Within r2SCAN+rVV10, ordered InTe0.5S2.5 (P-3m1) is found to have a density of 3.84 g/cm³, an energy above competing phases of 206 meV/atom, a cohesive energy of 3.17 eV/atom and a states at Fermi level of 0.13 per eV per atom.
Within r2SCAN+rVV10, BiSc2AlTe5 (P21/m) (no spin) is found to have a density of 5.42 g/cm³, a cohesive energy of 3.93 eV/atom and a states at Fermi level of 0.136 per eV per atom.
CdOI2 (P3) was studied in r2SCAN+rVV10, where its density equals 5.19 g/cm³, its energy above competing phases equals 95 meV/atom and its cohesive energy equals 2.37 eV/atom.
the chromium tin sulfide Cr2Sn2S5 (Pc) was studied in r2SCAN+rVV10, where its density equals 4.58 g/cm³, its energy above competing phases equals 40 meV/atom and its cohesive energy equals 4.09 eV/atom.
Na3FeSc2Ir2O9 (P63/mmc) was studied in r²SCAN, where its density equals 6.43 g/cm³, its energy above competing phases equals 63 meV/atom, its cohesive energy equals 5.36 eV/atom and its states at Fermi level equals 0.00 per eV per atom.
Cu3Si3B2 (P1) (non-spin-polarized) was studied in r²SCAN, where its density equals 4.80 g/cm³, its cohesive energy equals 4.70 eV/atom and its states at Fermi level equals 0.141 per eV per atom.
Within r²SCAN, Y3Si6N11 (P4bm) is found to have a density of 4.12 g/cm³, an energy above competing phases of -44 meV/atom and a cohesive energy of 6.19 eV/atom.
the molybdenum oxide Mo2O5 (C2/c) was studied in r2SCAN+U, where its density equals 4.27 g/cm³ and its energy above competing phases equals 35 meV/atom.